crystal & symmetry & case & theory & remark & result \\
\hline
β-gallia & - & Ag diffusing interstitially, q = +1 & RPA+ on r2SCAN's orbitals & this method missed its lab check & E$_m$ along [0 1 0] 0.06 eV \\
orthorhombic yttrium trifluoride & - & F vacancy hopping, q = +1 & DFT-HSE06 & not checked against measurements & migration barrier for the second-shortest hop (2.56 Å) 0.14 eV \\
AlAs & - & W migration by the interstitial mechanism, zinc-blende, charge 0 & DFT-HSE06 & At the highest saddle the closed shell isn't the lowest electronic state; If the spin changes on the way, to 2 unpaired electrons, the barrier in r2SCAN could be as low as 2.65 eV & migration energy E$_m$ for 3D transport 2.98 eV \\
monoclinic hafnium dioxide & - & Si diffusing interstitially, q = +4 & DFT-r2SCAN & this method missed its lab check & activation energy for migration in the (1 0 0) plane 2.44 eV \\
ZnO & P63mc & Ca migration by the interstitial mechanism, wurtzite, charge +2 & DFT-HSE06 & In r2SCAN a form with the displaced host atom further from the guest, or the host further rearranged, lies up to 0.3 eV below the lowest compact form & (0 0 1) in-plane migration barrier 0.48 eV \\
Si & Fd-3m & B migration by the vacancy mechanism, diamond-cubic, on Si's site, paired with a vacancy of Si, charge 0, unpaired electrons: 1 & DFT-r2SCAN & - & migration barrier for 3D percolation 2.48 eV; maximum saddle-point energy of jumps in which the solute moves 2.48 eV \\
BiO$_2$ (bismuth tetroxide) & C2/c & O vacancy hopping, ion charge: -2, path: the easiest & r2SCAN on a learned potential's paths & - & diffusion barrier 0.50 eV \\
L12 Cu3Al & Pm-3m & Cu migration by the vacancy mechanism, path: the easiest & r2SCAN on a learned potential's paths & - & diffusion barrier 0.82 eV \\
ScCuBaTe$_2$Se & Cmcm & Cu diffusing interstitially, ion charge: 1, path: the easiest & r2SCAN+rVV10 on a learned potential's paths & - & diffusion barrier 0.51 eV \\
hexagonal boron nitride & - & O diffusing interstitially, q = -2 & RPA+ on r2SCAN's orbitals & this method missed its lab check & activation energy for migration in the (0 0 1) plane 0.41 eV \\
θ-aluminium oxide & - & Zn diffusing interstitially, q = +2 & DFT-r2SCAN & this method missed its lab check & E$_m$ along [0 1 0] 0.88 eV \\
TiO2 & - & F migration by the interstitial mechanism, rutile, charge -1 & RPA+ on r2SCAN's orbitals & In r2SCAN a form with the displaced host atom further from the guest, or the host further rearranged, lies up to 0.2 eV below the lowest compact form; this method missed its lab check & E$_m$ along [0 0 1] 0.26 eV \\
zinc-blende gallium(III) arsenide & - & Sn diffusing interstitially, q = +2 & DFT-r2SCAN & - & migration barrier for 3D percolation 1.25 eV \\
TiTaC2 & P4/mmm & C migration by the vacancy mechanism, path: the easiest & r2SCAN on a learned potential's paths & - & diffusion barrier 4.07 eV \\
ZnTe & F-43m & V migration by the interstitial mechanism, zinc-blende, charge +2, unpaired electrons: 3 & DFT-HSE06 & The search reached its limit of time before it had tried every likely hop, so a lower path is likelier than usual & migration barrier for 3D percolation 1.46 eV \\
Ti$_2$CaO$_4$ & Cmcm & O diffusing interstitially, ion charge: -2, path: the easiest & r2SCAN+U on a learned potential's paths & - & diffusion barrier 0.40 eV \\
bixbyite scandium(III) oxide & - & Li diffusing interstitially, q = +1 & RPA+ on r2SCAN's orbitals & this method missed its lab check & migration energy E$_m$ for 3D transport 0.54 eV \\
zircon-type ZrSiO$_4$ & - & W diffusing interstitially, q = +6 & DFT-HSE06 & - & E$_m$ along [0 0 1] 1.46 eV \\
bixbyite indium sesquioxide & - & vacancy-assisted diffusion of substitutional Si on In sites, q = -2 & RPA+ on HSE06's orbitals & In earlier runs, with structures that HSE06 relaxed itself, its barrier was 2.00 eV, so r2SCAN's may not suit this or the later methods; this method missed its lab check & migration energy E$_m$ for 3D transport 2.15 eV \\
LiTaO3 & R3c & Br migration by the interstitial mechanism, rhombohedral, charge -1 & DFT-HSE06 & In r2SCAN another form that isn't compact lies up to 0.5 eV below the one that the barrier counts from; The lowest form's or the saddle's largest moves, in the smaller cell and then in HSE06, add up to over 0.8 Å, so HSE06's value is less sure & migration barrier for 3D percolation 1.17 eV \\
Pt$_5$ZrSi & P4/mmm & Pt diffusing interstitially, path: the easiest & r2SCAN on a learned potential's paths & - & diffusion barrier 1.31 eV \\
rutile stannic oxide & - & Cl diffusing interstitially, q = +1 & DFT-HSE06 & - & E$_m$ along [0 0 1] 0.74 eV \\
hexagonal lanthanum(III) oxide & - & vacancy-assisted diffusion of substitutional Si on La sites, q = -2 & DFT-HSE06 & The lowest form's or the saddle's largest moves, in the smaller cell and then in HSE06, add up to over 0.8 Å, so HSE06's value is less sure & (0 0 1) in-plane migration barrier 2.21 eV; maximum saddle-point energy of jumps in which the solute moves 2.21 eV \\
chalcopyrite magnesium germanium arsenide & - & Mg diffusing interstitially, ion charge: 2, path: the easiest & HSE06 on a learned potential's paths & - & diffusion barrier 0.48 eV \\
ZnCN$_2$ (zinc cyanamide) & I$\bar{4}$2d & Zn diffusing interstitially, ion charge: 2, path: the easiest & r2SCAN on a learned potential's paths & - & diffusion barrier 0.09 eV \\
β-silicon nitride & - & Au diffusing interstitially, q = -1 & DFT-r2SCAN & - & E$_m$ along [0 0 1] 0.20 eV \\
Cu2O & - & Li migration by the interstitial mechanism, cuprite, charge +1 & RPA+ on r2SCAN's orbitals & this method missed its lab check & migration energy E$_m$ for 3D transport 0.06 eV \\
chalcopyrite GaAlAs2 & I-42d & Al migration by the interstitial mechanism, charge: 3, path: the easiest & HSE06 on a learned potential's paths & - & diffusion barrier 1.01 eV \\
diamond-cubic carbon & - & Be diffusing interstitially, q = +2 & RPA+ on r2SCAN's orbitals & - & migration energy E$_m$ for 3D transport 1.40 eV \\
GeO2 & P3121 & As migration by the interstitial mechanism, α-quartz, charge -1 & DFT-r2SCAN & - & migration barrier at least along [0 0 1] 1.55 eV; upper bound for the barrier height of long-range 3-D migration 1.80 eV \\
4H-silicon carbide & - & Ru diffusing interstitially, q = +2 & DFT-HSE06 & - & (0 0 1) in-plane migration barrier 3.45 eV \\
scandium aluminate perovskite & - & O vacancy hopping, ion charge: -2, path: the easiest & r2SCAN on a learned potential's paths & - & diffusion barrier 0.88 eV \\